Task: estimate the HSE06 (relaxed in HSE06) + transition-state theory with r2SCAN prefactors result for interstitial hydrogen in amorphous InGaZnO$_4$ quenched at 3 K/ps (simulation cell of 168 atoms, sample ID 3) (remark: a learned potential made the glass; the activation energy is too high, to judge by measurements).
Answer: log10 D (cm²/s) at 100 °C, q = +1 -16.8, log10 D (cm²/s) at 200 °C, q = +1 -13.7, log10 D (cm²/s) at 300 °C, q = +1 -11.7 and log10 D (cm²/s) at 400 °C, q = +1 -10.2

Q: What does HSE06 + transition-state theory with r2SCAN prefactors give for a-In-Ga-O (In:Ga = 1:2) containing an H_i defect (simulation cell of 180 atoms, sample ID 5) (remark: a learned potential made the glass; the activation energy is too high, to judge by measurements)?
A: The log10 D (cm²/s) at 100 °C, q = +1 is -18.2, the log10 D (cm²/s) at 200 °C, q = +1 is -14.5, the log10 D (cm²/s) at 300 °C, q = +1 is -12.1 and the log10 D (cm²/s) at 400 °C, q = +1 is -10.4.

Task: estimate the r2SCAN + transition-state theory result for oxygen vacancy in amorphous Ga–Zn–O (Ga:Zn = 1:2) (simulation cell of 156 atoms, sample ID 3) (remark: a learned potential made the glass; not checked against measurements; corrected for the glass's own relaxation).
Answer: log10 defect diffusivity (cm²/s), 100 °C, E$_F$ at conduction band minimum, trapping at q = 0 -20.8, log10 defect diffusivity (cm²/s), 200 °C, E$_F$ at conduction band minimum, trapping at q = 0 -16.6, log10 defect diffusivity (cm²/s), 300 °C, E$_F$ at conduction band minimum, trapping at q = 0 -13.9 and log10 defect diffusivity (cm²/s), 400 °C, E$_F$ at conduction band minimum, trapping at q = 0 -12.0

Q: What does r2SCAN + transition-state theory give for oxygen vacancy in amorphous In–Zn–O (In:Zn = 1:2) (simulation cell of 156 atoms, sample ID 3) (remark: a learned potential made the glass; not checked against measurements)?
A: The log10 D (cm²/s) at 100 °C, q = +2 is -19.4, the log10 D (cm²/s) at 200 °C, q = +2 is -15.7, the log10 D (cm²/s) at 300 °C, q = +2 is -13.2 and the log10 D (cm²/s) at 400 °C, q = +2 is -11.5.

Task: estimate the r2SCAN + transition-state theory result for hydrogen interstitial defect in amorphous In-Ga-Zn oxide of metal composition In:Ga:Zn = 1:3:2 (simulation cell of 168 atoms, sample ID 4) (remark: a learned potential made the glass; the activation energy is too high, to judge by measurements).
Answer: log10 D (cm²/s) at 100 °C, q = +1 -18.3, log10 D (cm²/s) at 200 °C, q = +1 -14.7, log10 D (cm²/s) at 300 °C, q = +1 -12.4 and log10 D (cm²/s) at 400 °C, q = +1 -10.8

Q: What does DD-PBE0 + transition-state theory with r2SCAN prefactors give for oxygen vacancy in amorphous In–Ga–O (In:Ga = 1:1) (simulation cell of 180 atoms, sample ID 6) (remark: a learned potential made the glass; not checked against measurements)?
A: The log10 defect diffusivity (cm²/s), 100 °C, E$_F$ at conduction band minimum, trapping at q = 0 is -20.6, the log10 defect diffusivity (cm²/s), 200 °C, E$_F$ at conduction band minimum, trapping at q = 0 is -16.4, the log10 defect diffusivity (cm²/s), 300 °C, E$_F$ at conduction band minimum, trapping at q = 0 is -13.5 and the log10 defect diffusivity (cm²/s), 400 °C, E$_F$ at conduction band minimum, trapping at q = 0 is -11.6.

Task: estimate the HSE06 + transition-state theory with r2SCAN prefactors result for oxygen vacancy in amorphous Ga–Zn–O (Ga:Zn = 1:5) (sample average) (remark: a learned potential made the glass; not checked against measurements).
Answer: log10 D (cm²/s) at 100 °C, q = +2 -21.9, log10 D (cm²/s) at 200 °C, q = +2 -17.6, log10 D (cm²/s) at 300 °C, q = +2 -14.7 and log10 D (cm²/s) at 400 °C, q = +2 -12.8

Q: What does DD-PBE0 + transition-state theory with r2SCAN prefactors give for a-In-Ga-O (In:Ga = 1:5) containing an H_i defect (simulation cell of 180 atoms, sample ID 5) (remark: a learned potential made the glass; the activation energy is too high, to judge by measurements)?
A: The log10 D (cm²/s) at 100 °C, q = +1 is -18.4, the log10 D (cm²/s) at 200 °C, q = +1 is -14.7, the log10 D (cm²/s) at 300 °C, q = +1 is -12.3 and the log10 D (cm²/s) at 400 °C, q = +1 is -10.7.